Computed values

formula & space group & system & functional & remark & result \\
\hline
I2 adsorption complex on clean Cu(111) & - & coverage 1.14 per nm², reacted: split into 2 × I (on Cu), 1 I-I bond opened & vdW-DF2 & the same calculation in r2SCAN+rVV10 missed its lab check & reactive chemisorption energy, gas-phase reference (negative = exothermic) -2.69 eV \\
Ne + Sn system (two neutral atoms in free space) & - & spin treatment: unrestricted, state: lowest found & scalar-relativistic r²SCAN & - & difference between the numbers of majority- and minority-spin electrons at 0.5 Å 0.00; difference between the numbers of majority- and minority-spin electrons at 0.6 Å 0.00; difference between the numbers of majority- and minority-spin electrons at 0.7 Å 0.00; difference between the numbers of majority- and minority-spin electrons at 0.8 Å 0.00; difference between the numbers of majority- and minority-spin electrons at 0.9 Å 2; difference between the numbers of majority- and minority-spin electrons at 1 Å 2 \\
wurtzite GaN alloyed with Be and Si at 12.5% and 12.5% of the cation sites, respectively & - & zero external stress, random alloy modelled by one Ga$_{36}$Be$_{6}$Si$_{6}$N$_{48}$ SQS & PBEsol & the same calculation in r2SCAN+rVV10 missed its lab check & ε$_{∞}$ perpendicular to c 5.58; high-frequency dielectric constant parallel to the c axis 5.80 \\
amorphous TiO$_{2}$ with 4.1×10¹⁴ OH/cm² & - & reaction O-H* + Ru(EtCp)2 → O-Ru(EtCp)* + EtCpH (Ru(EtCp)2 = bis(ethylcyclopentadienyl)ruthenium) at a full inhibitor layer of pyridine (bound by pyridine + H* → C5H6N*; 1.4 per nm²), less one molecule per cell,, in-plane cell area 1.46 nm², pressure of the gas 10 Pa & transition-state theory on HSE06-D3(BJ)//r²SCAN+rVV10 & not checked against measurements; one patch of a glass that a learned potential made; with estimated vibrations & log10 of the net rate per site in s⁻¹ at 150 °C, ignoring competing reactions -11.7; log10 of the net rate per site in s⁻¹ at 250 °C, ignoring competing reactions -9.7; log10 of the net rate per site in s⁻¹ at 350 °C, ignoring competing reactions -8.3 \\
Hf$_{0.25}$Zr$_{0.75}$O$_{2}$ in the tetragonal P42/nmc phase with 6.25% germanium substitution on the cation sublattice & - & zero external stress, random alloy modelled by one Zr$_{23}$Hf$_{7}$Ge$_{2}$O$_{64}$ SQS & PBEsol & not checked against measurements; the cell is held, and may deform if free & direction-averaged optical permittivity 5.43 \\
AlHF adsorbed on the Ir(111) surface & - & - & RPBE//rev-vdW-DF2 & the same calculation in rev-vdW-DF2 missed its lab check; a bond is so stretched that an adsorbate may be little more than its pieces & E$_{f}$ relative to Al(s) and HF(g) -3.42 eV \\
uncovered (111) face of CoSi$_{2}$ with a terminal silicon–cobalt–silicon trilayer & - & C atom (bonded to O and W, and to Co of the surface) of intact adsorbed W(CO)6, coverage = 0.91/nm2 & r²SCAN ΔSCF on r²SCAN+rVV10 geometries & its lab check passed, but had no case like this; partly dissociated, with a bond stretched by over 18%; at best metastable, as a reacted form is lower & C 1s BE (vs. E$_{F}$, one-point calibration to experiment) 285.25 eV \\
CH3CHCHC adsorbed on Ru(10-15) & - & - & optB88-vdW//rev-vdW-DF2 & the same calculation in rev-vdW-DF2 missed its lab check & formation energy ΔE$_{f}$ with respect to gaseous CH$_{4}$ and H$_{2}$ 2.31 eV \\
substitutional S at a lattice site 4.0 Å below the ferromagnetic Ni(111) surface & - & - & rev-vdW-DF2 & this method missed its lab check on pure metals & S-for-Ni replacement energy (reservoirs: gaseous H$_{2}$S minus H$_{2}$, ferromagnetic bulk Ni) 0.29 eV \\
(001)-oriented TiO$_{2}$/SiO$_{2}$ superlattice in the rutile structure & - & layers alternately 2 and 2 cation planes thick, unstressed P$\bar{4}$21m cell, parent rutile coordinate system with a ≤ b & LDA & the same calculation in r2SCAN+rVV10 missed its lab check; functionals disagree on whether it's polar; undoped rutile TiO2 comes out much too soft & frequency of the a-polarised soft phonon 31 cm-1; b-axis soft-mode frequency 31 cm-1; soft-mode frequency ω$_{s}$ in the c direction 391 cm-1; fraction of the a-axis ionic permittivity due to the soft mode 0.99; relative contribution of the soft mode to the lattice dielectric constant along b 0.99; soft-mode dielectric strength normalised to the sum over all polar phonons (E ∥ c) 0.87 \\
a free-standing (111) film of 5 cation layers cut from polar orthorhombic (Pca21) ZrO2 & - & polar axis c, at +1.5% biaxial strain, with 1 × (OH⁻ added on the positive face and H⁺ added on the negative face) per 47 Å² cell & r²SCAN+rVV10 & not checked against measurements & surface energy γ (mean of both faces, relative to the equally strained crystal and free H2O at 0 K) 1.24 J/m2; energy relative to the bulk monoclinic (P21/c) phase without strain and free H2O at 0 K 417.2 meV per cation; E$_{bulk}$(parent crystal, same strain) − E$_{bulk}$(monoclinic P21/c, unstrained) 51.1 meV per cation; total-energy change per pair of compensating surface charges, relative to the bare film, with H$_{2}$O consumed (negative if favored) -2.154 eV \\
amorphous SiO2 with 4.1 OH per nm² & - & band of the antisymmetric Si-O stretch of O bonded to two Si (one mode per cell) at the reacting site after the step O-H* + SiPh(OMe)3 → O-SiPh(OMe)2* + MeOH, 1.5 nm² cell & rev-vdW-DF2 & such values missed their lab check in r2SCAN+rVV10; one small patch, and a learned potential made the glass; the product may have lower forms & harmonic frequency ω 981 cm-1 \\
polar o-ZrO$_{2}$ with 6.25% of the cations replaced by Ga and 1.56% of the O sites left vacant as compensation & - & (111) film, +1% epitaxial strain, one Zr$_{30}$Ga$_{2}$O$_{63}$ SQS supercell & r2SCAN & not checked against measurements & lattice constant a 5.308 Å; b-axis lattice parameter 5.074 Å; c-axis lattice constant 5.099 Å \\
ZrO$_{2}$ in the tetragonal P42/nmc phase with 6.25% germanium substitution on the cation sublattice & - & in-plane lattice fixed to the polar phase's (111) plane at +2% biaxial strain, most stable orientation of this phase, one Zr$_{30}$Ge$_{2}$O$_{64}$ special quasirandom structure & PBEsol & not checked against measurements; the tetragonal cell is distorted, and is tetragonal only on average & direction-averaged optical permittivity 5.44 \\
amorphous In-Ga-Zn oxide (In:Ga:Zn = 1:2:1) & - & O atom (bonded to 1 In, 1 Ga and 2 Zn; 2.64 Å from the defect) at an O vacancy (charge 0; the missing O was bonded to 1 In, 2 Ga and 1 Zn; nearest metals In at 1.4 Å, Ga at 1.8 Å, Zn at 2.5 Å, Ga at 2.5 Å and Ga at 3.5 Å) & r2SCAN & such values missed their lab check; a learned potential made the glass & electric quadrupole coupling constant C_Q of the O-17 nucleus -2.82 MHz; EFG asymmetry parameter η 0.73 \\
the gas-phase reaction cyclo[CH2CH2CH2CHCH] → CpH + H2 & - & - & CCSD(T)//PBE0-D3(BJ) & the same calculation in ωB97M-V missed its lab check on main-group barriers & enthalpy barrier at 298 K for one step 243.8 kJ mol⁻¹ \\
C2 adsorbed on the (110) facet of Mo$_{3}$Si with Si as the terminating layer & - & - & rev-vdW-DF2 & this method missed its lab check & formation energy ΔE$_{f}$ with respect to gaseous CH$_{4}$ and H$_{2}$ 3.41 eV \\
6-atom Ru cluster on TiN(111) terminated by a complete NH layer at the positions of the next N layer & - & lowest-lying isomer found, unreacted with the support & PBEsol & the same calculation in r2SCAN+rVV10 missed its lab check; rests on an intact structure that is metastable against reacting with the surface; an idealized termination & −E$_{form}$ per atom of the adsorbed cluster, relative to isolated adatoms (positive = stable) 0.57 eV; E_(N−1) + E$_{1}$ − E$_{N}$ (adsorbed clusters and isolated adatom) 1.61 eV; E$_{form}$ per atom (vs. bulk metal) 2.75 eV; per-atom atomisation energy of the adsorbed cluster into gas-phase atoms, leaving the clean slab 5.02 eV; reaction energy for dissociation into adsorbed fragments of 4 and 2 atoms 3.36 eV \\
Si dangling bond with two Si and one O back bonds near the Si(001)/SiO$_{2}$ interface & - & 1.2 Å into the Si from interface 1, total charge 0, reaction: Si-H + HF → Si-F + H2 & r2SCAN & one path at one site in one model; not checked against measurements & reverse barrier 2.35 eV \\
ReTaSi & P$\bar{6}$2m & after r2SCAN structural relaxation & r²SCAN + Boltzmann transport with a constant mean free path & not checked against measurements & transverse orbital magnetoresistance ratio averaged over three axes for field times mean free path of 100 T nm 2.1 %; transverse orbital magnetoresistance ratio averaged over three axes for field times mean free path of 1000 T nm 46 %; relative resistivity change from orbital motion in a longitudinal magnetic field, averaged over three axes at Bℓ = 100 T nm 0.96 %; relative resistivity change from orbital motion in a longitudinal magnetic field, averaged over three axes at Bℓ = 1000 T nm 15 % \\
MoO2Cl2 adsorbed on chlorinated monoclinic HfO2(-111), with 2.3 terminal Cl and 6.9 bridging Cl per nm² & - & coverage 0.76 per nm², intact & RPA@PBEsol//r²SCAN+rVV10 & not checked against measurements & adsorption energy (negative if bound) -0.40 eV \\
gaseous RhCp(CO)(SMe2)⁻ & - & doublet, anion of: carbonyl(cyclopentadienyl)(dimethyl sulfide)rhodium & ωB97X-D3(BJ) & - & Hirshfeld spin on the bound CO 0.05; Hirshfeld spin population on the dimethyl sulfide ligand 0.10 \\
gaseous TiH & - & name: titanium monohydride & PBE0-D3(BJ)//ωB97X-D3(BJ) & the doublet is spin-contaminated, so the true gap may differ much & relative electronic energy of the doublet state (quartet = 0) 0.57 eV \\
amorphous InGaZnO$_{4}$ with a low mass density of 5.53 g cm⁻³ & - & In atom (with a share of the trapped electrons; neighbours O at 2.17, 2.20, 2.25, 2.31 and 2.39 Å; nearest metal In at 3.14 Å; 1.89 Å from the defect) at an O vacancy (charge 0; the missing O was bonded to 2 In and 1 Zn; nearest metals In at 1.6 Å, In at 1.9 Å, Zn at 3.4 Å, Zn at 3.4 Å and Zn at 3.5 Å) & r2SCAN & not checked against measurements; a learned potential made the glass; with the core hole its sign may differ & initial-state In 1s core-level shift (CLS) from the mean In binding energy in the defect-free film 0.57 eV; initial-state In 1s core-level binding energy shift relative to the same atom in the defect-free structure 0.76 eV \\